the reaction Ru(acac)3* → Ru(CH3C(O)CHC(CH2)O)(acac)2* + H* on Ru(0001) precovered with 3.8 NH per nm², 1.59 nm² cell, acac: acetylacetonate; rev-vdW-DF2 (remark: this method missed its lab check on clean surfaces' barriers; any barrier to entering the layer is left out); TS energy vs. gas-phase reactant: -2.09 eV
dissociation of adsorbed SiBr3CH3 into adsorbed SiBr2CH3 and Br on Mo(110); RPBE//rev-vdW-DF2 (remark: further bonds break past the saddle); TS energy vs. gas-phase reactant: 0.37 eV
the reaction C2H4* → CH2CH* + H* on Ir(111) precovered with 3.9 CH3C per nm², 1.03 nm² cell; r2SCAN+rVV10//rev-vdW-DF2 (remark: the same calculation in rev-vdW-DF2 missed its lab check on clean surfaces' barriers; any barrier to entering the layer is left out); TS energy vs. gas-phase reactant: -0.94 eV
MoCl5* dissociation into MoCl4* and Cl* on the Si-terminated (112) surface of tetragonal MoSi2 with 7.3 preadsorbed H atoms per nm², A = 1.24 nm²; rev-vdW-DF2 (remark: this method missed its lab check on clean surfaces' barriers; the surface itself rearranges; the layer rearranges into a higher form than its reference, and a lower one may exist); TS energy vs. gas-phase reactant: -1.92 eV